V2RuAg [I4/mmm]
functional: r²SCAN
largest atomic magnetic moment: 1.09 μ_B
saturation magnetization: 0.00 T
absolute value of the spin polarization at EF: 0.00 %

VPd6Sb [Fm-3m]
functional: r²SCAN
bulk modulus B0: 172 GPa

LiBaSr2Sc2GaAs2O5 [Cmme]
functional: HSE06
calculated minimum direct energy gap: 1.96 eV

Be7O4N2 [P63/mmc]
functional: r2SCAN+rVV10
E_form: -2.30 eV per atom